Computed values

amorphous In-Ga-Zn oxide (In:Ga:Zn = 3:1:1), O atom (neighbours Ga at 1.84 Å (which has 4 O), Ga at 1.85 Å (3 O), Zn at 1.94 Å (4 O); 5.02 Å from the defect) at an O vacancy holding one H (charge 0; as H on metal; the missing O was bonded to 2 In and 2 Zn; nearest metals Zn at 1.8 Å, In at 2.1 Å, Zn at 2.5 Å, In at 2.5 Å and Zn at 3.7 Å)
functional: HSE06 on r2SCAN geometries
remark: not checked against measurements; a learned potential made the glass; it may ionize in a larger cell; this form is never the stable one in HSE06
¹⁷O Fermi contact term: -97.0 MHz
principal ¹⁷O hyperfine coupling constant of smallest magnitude: -88.0 MHz
principal ¹⁷O hyperfine coupling constant of intermediate magnitude: -88.0 MHz
principal ¹⁷O HFCC (largest in magnitude): -114 MHz

In-Ga-Zn oxide (amorphous, 5:1:6 metal atomic ratio), O atom (neighbours Ga at 1.97 Å (which has 5 O), Zn at 2.01 Å (4 O), In at 2.19 Å (4 O), In at 2.27 Å (4 O); 2.77 Å from the defect) at an O vacancy with one H 3.5 Å away (charge 0; as H on metal; the missing O was bonded to 3 In; the metals nearest to the vacant site are In at 2.0 Å, In at 2.3 Å, In at 2.5 Å, In at 2.8 Å and Zn at 3.4 Å)
functional: LAK on r2SCAN geometries
remark: not checked against measurements; a learned potential made the glass; it may ionize in a larger cell; this form is never the stable one in HSE06
¹⁷O Fermi contact term: -60.1 MHz
principal ¹⁷O hyperfine coupling constant of smallest magnitude: -48.8 MHz
principal ¹⁷O hyperfine coupling constant of intermediate magnitude: -49.3 MHz
principal ¹⁷O HFCC (largest in magnitude): -82.3 MHz